Calculated properties

AgInS₂ in #160 by DFT (r2SCAN) → formation enthalpy -0.5 eV atom⁻¹
Sr₄O₃ in #164 by DFT (r2SCAN) → formation enthalpy -2.5 eV atom⁻¹
tetragonal V₅Si₃ by DFT (r2SCAN) → formation enthalpy -0.6 eV atom⁻¹; vs experiment: formation enthalpy -94 kcal/mol (298 K)
Y3CuO5 in P21/m by DFT (r2SCAN) → formation enthalpy -3.2 eV atom⁻¹
Ti₂MoFe₆ in #166 by DFT (r2SCAN) → formation enthalpy -0.1 eV atom⁻¹
Fe₇Si₃O₁₀(OH)₈ in #1 by r²SCAN+U+rVV10 → formation enthalpy -1.8 eV atom⁻¹
AgHgSiF₇ in #24 by DFT (r2SCAN) → formation enthalpy -2.4 eV atom⁻¹
CuMnRh2O5 in P-6m2 by r²SCAN+U → formation enthalpy -1.2 eV atom⁻¹
Mn₃WO₆ in #206 by r²SCAN+U → formation enthalpy -2.1 eV atom⁻¹
PAt₃O₄ in #43 by r²SCAN+rVV10 → formation enthalpy -1.0 eV atom⁻¹
Cu₈Si in #216 by DFT (r2SCAN) → formation enthalpy 0.0 eV atom⁻¹
Zr₃N₄ in #227 by DFT (r2SCAN) → formation enthalpy -1.8 eV atom⁻¹
Ba4Ag2PbBi2Te4Se2 in R-3m by r²SCAN+rVV10 → formation enthalpy -1.2 eV atom⁻¹
W₆Ge in #12 by DFT (r2SCAN) → formation enthalpy 0.1 eV atom⁻¹
H₄Si₉O₁₆ in #82 by r²SCAN+rVV10 → formation enthalpy -2.5 eV atom⁻¹
Nb₆NiCu in #200 by DFT (r2SCAN) → formation enthalpy 0.0 eV atom⁻¹